formula  space group  theory  result
Ra3BiI3  Pm-3m  r2SCAN+rVV10  E$_{f}$ -1.68 eV per atom
Nb$_{32}$Ge$_{15}$C  Cm, monoclinic  r²SCAN  ρ 8.35 g/cm³; cohesive energy (E$_{coh}$) 6.13 eV per atom; DOS(E$_{F}$) 0.387 per eV per atom
Bi$_{3}$(TeO$_{6}$)(BO$_{3}$)  P6$_{3}$, hexagonal  r²SCAN  E$_{f}$ -1.55 eV per atom
Pb$_{2}$TiOF$_{6}$  P1, triclinic  r²SCAN  total magnetic moment per atom 0.00 μB per atom
AlVO4  P-1  r²SCAN  cell volume per atom 11.8 Å^3/atom
KSc$_{2}$Hf$_{3}$B$_{8}$O$_{2}$  P$\bar{6}$m2, hexagonal  r²SCAN  E$_{f}$ -1.48 eV per atom
Tl$_{3}$Y$_{5}$O$_{12}$  P6$_{3}$mc, hexagonal  HSE06  total magnetic moment per atom 0.00 μB per atom
GeAs2O7  P-1  HSE06  calculated smallest valence-to-conduction band separation at the same k-point 4.77 eV; calculated E$_{g}$^SOC 4.71 eV